Computed values

Crystal & Symmetry & Case & Method & Remark & Result \\
\hline
HfNi6Ge6 & P6/mmm & - & PET-OMat-S (machine-learned potential) & - & wavenumber of the lowest-lying optical phonon at the Brillouin zone centre (negative if imaginary) -67.10 cm⁻¹ \\
TiNbCAs & P6̄m2 & (112̄0) surface plane, 8.1 Å film & PET-MAD-S 1.6 (machine-learned potential) & - & γ_surf 2.38 J m⁻² \\
Y₆BiO₁₂ & R3̄ & S_{O} defect (3-fold site), 4.17% S & PBEsol & - & near-Fermi-level density of states (DOS, window half-width ≈ 0.4 eV) 0.009 states/eV per atom \\
MgZnAgF₅ & Cmc2₁ & - & LDA & - & conduction-band effective mass 0.49 m0 \\
Ru₂NiCu₅ & P3m1 & (112̄0) surface plane, 3.9 Å film & HISS & - & magnetization M 0.55 μB per atom \\
TaRhCuGa & F4̄3m & - & SevenNet-l3i5+D3(BJ) (machine-learned potential) & - & wavenumber of the lowest-lying optical phonon at the Brillouin zone centre (negative if imaginary) 124.9 cm⁻¹ \\
Sc₆C₂Bi₃ & I4/mmm & (101) surface plane, 13.0 Å film & HSE12s & - & near-Fermi-level density of states (DOS, window half-width ≈ 0.2 eV) 0.410 states/eV per atom \\
ScPS₄ & P1̄ & freestanding sheet, 2 layers & HSE06+D3 & - & VBM depth below vacuum 7.13 eV \\
Nb2Ti3C5 & C2/m & (110) surface, 8.7 Å film & PBEsol & - & near-Fermi-level density of states (DOS, window half-width ≈ 0.2 eV) 0.329 states/eV per atom \\
Sc₅Co₄Cu & P4/mmm & (110) surface plane, 8.7 Å film & optB88-vdW & doubtful: it includes the strain energy of another functional's geometry & γ_surf 1.90 J m⁻² \\
Zr4InGeN2 & P-6m2 & (11-20) surface, 6.5 Å film & r2SCAN+SOC & - & near-Fermi-level density of states (DOS, window half-width ≈ 0.2 eV) 0.520 states/eV per atom \\
Li₃AgO₄ & Pmmm & - & r²SCAN & - & near-Fermi-level density of states (DOS, window half-width ≈ 0.4 eV) 0.198 states/eV per atom \\
Pb6Cd2SeTe7 & Pm & neutral Cd-on-Pb antisite (site 6 of 6), 32-atom cell & DD-RSH-CAM & - & calculated largest energy gap near the Fermi level 0.740 eV; calculated HOMO-LUMO gap 0.740 eV \\
TiTaC2 & P-3m1 & (10-10) surface, 6.3 Å film & PBEsol & - & near-Fermi-level density of states (DOS, window half-width ≈ 0.2 eV) 0.384 states/eV per atom \\
Au₅Cu₄ & I4/mmm & - & HSE06 & - & calculated energy gap 0.00 eV \\
Rb₂TeCl₂Br₄ & I4/m & (101) surface plane, 18.3 Å film & PET-OMAD-S (machine-learned potential) & doubtful: the cells may differ in a second way, such as a distortion that only some of them made, so their differences needn't come from the stated change & γ_surf 0.03 J m⁻² \\